First-principles data

Q: What does PET-OMat-S (machine-learned potential) give for Pt2CoRu5Al8 [I4/mmm]?
A: The B0 is 189 GPa.

Task: estimate the DFT-r2SCAN result for a neutral titanium monovacancy (V_Ti) in InTiZr₂ [#123] (32-atom supercell, referenced to the pure elements).
Answer: defect formation energy 1.56 eV